Formula	Method	Shortest C–Si bond length between adsorbate and surface [Å]	Shortest C–Ni bond length between adsorbate and surface [Å]	Length of the longest C-C bond within the adsorbed species [Å]
cyclo[C(CCH3)CCCHCH](ads) on NiSi(111), Ni/Si-terminated	rev-vdW-DF2	1.88	2.10	1.50